compound; symmetry; theory; harmonic mean of the directional hole effective masses [m0]
alpha-cristobalite SiO2; P41212; rSCAN; 1.868